{"formula": "RbTlBr3", "sg": "C2/m", "xc": "r2SCAN+rVV10", "E_form [eV per atom]": -1.17}
{"formula": "La2NiFeO6", "sg": "P2_1/c", "xc": "r2SCAN+U", "maximum magnetic moment on an individual atom [μ_B]": 3.73, "magnetisation μ0M [T]": 0.59, "absolute spin polarisation at the Fermi level [%]": 100, "magnetic energy difference ΔE = E_other − EFM (lowest-energy other order) [meV per magnetic atom]": 12}
{"formula": "AgRe3Se5", "sg": "P-1", "xc": "r2SCAN+rVV10", "atomic volume [Å^3/atom]": 21.4}
{"formula": "Cd4CoI10", "sg": "I-4", "xc": "PET-OMat, Reuss's bound at 300 K, on a structure that the potential relaxed and DFT didn't", "KR (300 K, MLIP) [GPa]": 1.1}
{"formula": "Tm3Co4Ni3B2", "sg": "R3m", "xc": "PBE", "density [g/cc]": 10.13, "total DOS at the Fermi energy [per eV per atom]": 0.74}
{"formula": "EuPdH2", "sg": "P4/mmm", "xc": "r2SCAN", "shear modulus [GPa]": 33, "Young's modulus (Y) [GPa]": 87}
{"formula": "CsMnTe2", "sg": "I-4m2", "case": "compare: mixture", "xc": "PBEsol against the same mixture", "PBEsol energy relative to the mixture of competing phases [meV per atom]": 148}
{"formula": "FePt5P", "sg": "P4/mmm", "xc": "r2SCAN", "maximum magnetic moment on an individual atom [μ_B]": 3.69, "magnetisation μ0M [T]": 0.00, "absolute spin polarisation at the Fermi level [%]": 0.0, "magnetic energy difference ΔE = E_other − EFM (lowest-energy other order) [meV per magnetic atom]": -28}